DFT results

- HCO on CH2CHCH2/Ir(111) at a precoverage of 2.9 CH2CHCH2/nm², periodic surface cell of 1.03 square nanometres: rev-vdW-DF2 shortest C-Ir distance (adsorbate C, surface Ir) 1.94 angstrom, shortest O-Ir distance (adsorbate O, surface Ir) 2.20 angstrom, d(C–H) in the adsorbate 1.11 angstrom, d(C–O) in the adsorbate 1.27 angstrom